Calculated properties

free-standing (0001) film of 4 cation layers cut from hexagonal (P-3m1) La2O3, 2×2 slab supercell, top and bottom each binding 7 H$_{2}$O per 53 Å² cell, (hkl) in the 3.9 × 3.9 × 6.1 Å setting by r²SCAN+rVV10 (remark: not checked against measurements; the film left that phase as it relaxed, and what it became depends on the search; the phase may yet survive in DFT) => mean bond length of OH bound to 4 cations (inside the film) 2.70 Å, mean Bader charge of OH bound to 4 cations (inside the film) -0.79 e, mean bond length of OH bound to 5 cations (inside the film) 2.76 Å, mean Bader charge of OH bound to 5 cations (inside the film) -0.79 e
unsupported MgO(110) film (NaCl structure, Fm-3m, 10 cation layers), (2×2) cell, 5 HF(ads)/50 Å² on each side by r²SCAN+rVV10 (remark: not checked against measurements) => mean bond length of OH bound to 4 cations (at the surface) 2.08 Å, mean Bader charge of OH bound to 4 cations (at the surface) -0.86 e, mean Bader charge of H2O bound to no cations (at the surface) 0.04 e